Calculated properties

Formula; Case; Method; Remark; Principal value of A(⁶⁹Ga) closest to zero [MHz]; Middle principal value of A(⁶⁹Ga) by magnitude [MHz]; Gallium-69 hyperfine parameter along the principal axis of strongest coupling [MHz]
wurtzite GaN; (v_N + Mg_Ga) complex, charge +1, spin 1/2, about Cs symmetry, nucleus: Ga with 4 N at 1.93 to 1.98 Å, 3.06 Å from the atom with the most spin, mean of 2 alike, the lower in isotropic coupling's size of 2 such; HSE06; "this charge is never the stable one; rough, as it's sensitive to the k-mesh; the isotropic part lacks core polarization"; 19.3; 19.6; 24.7